DFT results

Task: estimate the r2SCAN+rVV10 result for the ligand transfer F* + Zn(CH3)2 → CH3* + ZnF(CH3), which hands CH3 to a top Zn atom (originally bonded to 5 F) on (110)-oriented ZnF2 surface (in-plane supercell area: 1.65 nm2).
Answer: new C–Zn bond length in the product 1.95 Å